Calculated properties

Within PBEsol, TaMo2MnRu2 (I4/mmm) is found to have a Debye temperature from elastic constants of 339.0 K.
Within LDA, monoclinic CdPb$_5$S$_6$ (C2/m, No. 12) is found to have a Debye temperature from elastic constants of 235.4 K.
Within r2SCAN, orthorhombic HfNi$_4$Si$_4$TiZr (Imm2, No. 44) is found to have a Debye temperature from elastic constants of 554.1 K.
tetragonal BeMnSe$_2$ (P$\bar{4}$m2, No. 115) was studied in r2SCAN, where its Debye temperature from elastic constants equals 304.1 K.
Within MACE-MPA-0+D3(BJ) (machine-learned potential), orthorhombic AsGa$_2$In$_3$Sb$_4$ (Imm2, No. 44) is found to have a Debye temperature from elastic constants of 203.2 K.
Within PBEsol, tetragonal Al$_2$PtRh (P4/mmm, No. 123) is found to have a Debye temperature from elastic constants of 415.4 K.
orthorhombic BeHg$_2$S$_3$ (Cmc2$_1$, No. 36) was studied in PBEsol, where its Debye temperature from elastic constants equals 236.9 K and its orientationally averaged effective hole mass (harmonic average) equals 0.295 m0.
rhombohedral HgMgS$_4$Zn$_2$ (R3m, No. 160) was studied in PBEsol, where its Debye temperature from elastic constants equals 264.8 K.
tetragonal AgPS$_4$Zn (I$\bar{4}$, No. 82) was studied in PBEsol, where its Debye temperature from elastic constants equals 261.8 K.
Within PBEsol, monoclinic Bi$_2$F$_8$Fe (C2/m, No. 12) is found to have a Debye temperature from elastic constants of 272.8 K.
hexagonal CuMgP (P6$_3$mc, No. 186) was studied in PBEsol, where its Debye temperature from elastic constants equals 425.2 K.
monoclinic CdMgSTe (Cm, No. 8) was studied in PBEsol, where its Debye temperature from elastic constants equals 201.9 K.
monoclinic Co$_2$NiSi$_2$Ti (P2$_1$/m, No. 11) was studied in PBEsol, where its Debye temperature from elastic constants equals 511.2 K.
cubic C$_4$Co$_3$Nb (Pm$\bar{3}$m, No. 221) was studied in r2SCAN, where its Debye temperature from elastic constants equals 724.7 K.
Pt6Cu5Sb (Immm) was studied in PBEsol, where its Debye temperature from elastic constants equals 286.4 K.
orthorhombic InPbRu (Imma, No. 74) was studied in PET-OMAD-S (machine-learned potential), where its Debye temperature from elastic constants equals 219.2 K.